| formula | case | functional | remark | direct MPE electron capture cross section at room temperature (initial charge -2) [cm²] | direct MPE electron capture cross section at 150 K (initial charge -2) [cm²] | direct MPE electron capture cross section at 450 K (initial charge -2) [cm²] | direct multiphonon rate coefficient for electron capture at room temperature into the defect with initial charge q = -2 [cm³/s] | apparent activation energy for thermally activated electron capture, from σ$_{n}$(T) near 300 K, capture at charge -2 [eV] |
|---|---|---|---|---|---|---|---|---|
| baddeleyite-type HfO$_{2}$ | Nb–vacancy defect pair (NbHf–VO), oxygen site having 3 hafnium neighbours, mean distance 2.08 Å, excess of spin-up over spin-down worth 1 μB at charge -2 and 2 μB at charge -3, charge -2 relaxed to a metastable form | HSE06 + one-dimensional multiphonon theory | a lower electronic state was found; the spin is unsure; such values missed their lab check badly, and real capture can be far faster | 2e-19 | 7.3e-21 | 9.3e-19 | 1.9e-12 | 0.11 |